| Crystal | Symmetry | Case | Functional | Remark | Result | measured |
|---|---|---|---|---|---|---|
| AlPSiS | - | neutral Va_Si center in a sheet, supercell size: 48 atoms, reference: pure elements | r²SCAN | - | energy of formation 1.9 eV | - |
| Hf2Cu3Ga | Fmmm | neutral Ga_Hf center (next to 10 Cu, 2 Ga and 2 Hf), supercell of 36 atoms | LDA | - | DOS within ~0.4 eV of E_F 0.644 states/eV per atom | - |
| HfAgGe2 | P4/nmm | - | r²SCAN+SOC | - | DOS within ~0.4 eV of E_F 0.381 states/eV per atom | - |
| Ta3Cu2Al3 | P3m1 | - | PET-OMAD-S (machine-learned potential) | without LO-TO splitting | highest phonon wavenumber at q = 0 (without LO–TO splitting) 339 cm^-1 | - |
| SrPtAl6 | P4/mmm | Ag substituting for Pt, 1 in 4 | SG4 | - | DOS within ~0.4 eV of E_F 0.286 states/eV per atom | - |
| IrCo7 | Fm-3m | - | r²SCAN | - | lattice parameter a 7.168 Å | - |
| PtPS | P213 | (001) surface, 8.7 Å film | PET-OMat-S (machine-learned potential) | - | surface energy σ 0.3 J/m2 | - |
| Sc3Ru2IrAl3 | P-62m | neutral Ru vacancy, 27-atom cell, from the pure elements | PET-OMat-S (machine-learned potential) | - | energy of formation 1.2 eV | - |
| InAl5P3Sb3 | P3m1 | neutral Va_P center (site 1 of 3), supercell of 48 atoms | HISS | doubtful | M_tot per cell 0.500 Bohr magnetons; highest spin magnetic moment among all atomic sites 0.071 Bohr magnetons | - |
| La2YSb2 | P4/mbm | - | PET-OMAD-S (machine-learned potential) | - | mean atomic volume 31 Å^3/atom | - |
| Cu3Ag4AuAl | Cm | - | EAM (force field) | - | transverse sound velocity v_t of the polycrystalline aggregate 1.904 km/s; Θ_D (elastic) 256.3 K | - |
| Ba5AuAg4(110) slab | P4/mmm | 5.6 Å thin film | HISS | - | work function φ 2.2 eV | - |
| stannite Cu2HgSiTe4 | I-42m | Mo_Si center, 1 in every 5 substituted | HSE | doubtful | theoretical widest gap in the density of states around E_F 0.950 eV; theoretical energy gap between occupied and unoccupied states 0.950 eV | - |
| MgTi5Ni6 | C2/m | Ag substituting for Ti (site 2 of 3), 1 in 10 | HSE | - | DOS within ~0.4 eV of E_F 0.551 states/eV per atom | - |
| Mn2CrGeS6 | R3 | neutral Va_Mn center (site 1 of 2), supercell of 30 atoms | r²SCAN+rVV10 | - | DOS within ~0.4 eV of E_F 0.284 states/eV per atom; spin polarization near the Fermi level 25.70 %; M_tot per cell 26.91 Bohr magnetons; highest spin magnetic moment among all atomic sites 4.021 Bohr magnetons | - |
| MnBiSe2Br(001) slab | Pnma | 12.7 Å thin film | HSEsol | not the ground state | theoretical energy band gap 1.2 eV | - |
| Co5Se8 | F-43m | - | SevenNet-l3i5 (machine-learned potential) | - | mean atomic volume 19 Å^3/atom | - |
| MgCu2Zn10 | P-1 | Co substituting for Cu (site 2 of 2), 1 in 4 | BEEF-vdW | doubtful: it includes the strain energy of another functional's geometry | substitutional energy 0.0 eV | - |
| In2PbF4 | - | neutral Pb_In center in a sheet, supercell of 28 atoms | HSE | - | theoretical energy gap between occupied and unoccupied states 0.000 eV; highest spin magnetic moment among all atomic sites 0.109 Bohr magnetons | - |
| V2CrB6(10-10) slab | P6/mmm | 8.9 Å thin film | SevenNet-0 (machine-learned potential) | - | surface energy σ 2.5 J/m2 | - |
| Ag2GeS2Se | Cmc2_1 | - | GW (G₀W₀@PBEsol) | - | theoretical energy band gap 1.2 eV | - |
| tribarium silicate | I4/mcm | - | mBEEF | - | theoretical widest gap in the density of states around E_F 4.289 eV; theoretical energy gap between occupied and unoccupied states 4.289 eV | - |
| IrNiO4 | - | (010)-cut slab, approximately 12 Å in thickness, {110}-oriented in the parent tetragonal frame, carbon in place of the outermost oxygen | HSE | - | DOS within ~0.2 eV of E_F 0.180 states/eV per atom; spin polarization near the Fermi level 55.37 %; highest spin magnetic moment among all atomic sites 1.163 Bohr magnetons | - |
| PtPd8Zn2 | C2/m | - | SevenNet-0 (machine-learned potential) | - | formation energy per atom -0.2 eV/atom | - |
| Co2Al3 | P-3m1 | - | MEAM (force field) | - | mean atomic volume 14 Å^3/atom | - |
| MgZr3Co2(101) slab | P4/mmm | 5.9 Å thin film | r²SCAN | - | net magnetic moment μ 0.3 μB/atom | - |
| Mg5ZnGe3O12 | P1 | - | GGA-PBEsol | - | frequency of the highest optical mode at Γ in the computed cell 796.8 cm^-1; Zn2GeO4–Mg2GeO4 mixing energy (R-3 endmembers as reference) -1.142 meV atom⁻¹ | - |
| silicon carbide | P3m1 | Ge_C center (site 1 of 5), 1 in every 35 substituted | r²SCAN+rVV10 | - | theoretical widest gap in the density of states around E_F 1.730 eV; theoretical energy gap between occupied and unoccupied states 1.730 eV | undoped SiC (4H, P63mc): band gap 3.26 eV (below 5 K) |
| RbGaPH | P3m1 | neutral Va_Rb center, supercell size: 36 atoms, reference: pure elements | r²SCAN | - | energy of formation 2.4 eV | - |
| V3C2Si | P63/mmc | neutral V vacancy (6-fold site), 48-atom cell | HSE | - | DOS within ~0.4 eV of E_F 0.459 states/eV per atom | - |
| ordered Si0.5Ge0.375Sn0.125 | Cmm2 | neutral Va_Si center (next to 2 Ge and 2 Si), supercell size: 32 atoms, reference: pure elements | GGA-PBEsol | - | energy of formation 2.3 eV | - |
| Pd5Ni(101) slab | P4/mmm | 5.3 Å thin film | PBEsol+SOC | doubtful: it includes the strain energy of another functional's geometry | surface energy σ 2.0 J/m2 | - |